Calculated properties

Li2AgAsS4 (I-42m)
functional: PET-MAD-S 1.6 (machine-learned potential)
volume: 21 Å³/atom